Q: What does DFT-PBEsol give for MgIn3Ga2O8 (Imm2)?
A: The polycrystalline longitudinal sound velocity is 5.993 km s⁻¹, the speed of sound (shear waves, polycrystal) is 2.969 km s⁻¹ and the θD from the mean sound velocity is 429.5 K.